First-principles data

## monoclinic Ba$_{2}$ZnO$_{3}$(001)/tetragonal PbTiO$_{3}$(100)
r²SCAN+rVV10 results
work of separation: 2.32 J/m²
shortest distance across: 1.84 Å
interface dipole: -1.83 eV

## interface between amorphous Ge$_{0.6}$Mg$_{0.4}$O$_{1.37}$N$_{0.15}$ and SiGe$_{3}$
r²SCAN with hybrid band edges results
remark: a learned potential made the glass; this method failed its lab check
electron barrier: 1.176 eV
hole barrier: 3.507 eV

## MgO(001) with a Zn(0001) overlayer
r²SCAN+rVV10 results
remark: this method failed a lab check: a work of adhesion's change between two substrates
work of separation: 0.58 J/m²
work of adhesion (at most twice the metal's surface energy): 0.58 J/m²
contact angle: 89 degrees

## YH$_{2}$–GaN(10$\bar{1}$0) interface
DFT-r2SCAN results
interface energy: 0.63 J/m²

## cubic Au(111)/trigonal La$_{2}$O$_{3}$(0001) interface
r²SCAN+rVV10 with HSE06 band edges results
remark: this method failed a lab check: a barrier's change between two metals on one substrate
electron barrier: 2.95 eV
hole barrier: 2.32 eV

## WTeSe on MoSe2
HSE06 with r²SCAN's spin-orbit shift results
computed lower sheet's gap: 1.795 eV
computed upper sheet's gap: 1.493 eV

## hexagonal PtSb(10$\bar{1}$0)/cubic Co$_{2}$FeAl(110)
r²SCAN+rVV10 results
work of separation: 2.62 J/m²
shortest distance across: 2.42 Å
contact potential: -0.19 eV

## Cr$_{3}$Ge–AlGaN$_{2}$(10$\bar{1}$0) interface
DFT-r2SCAN results
interface energy: 2.72 J/m²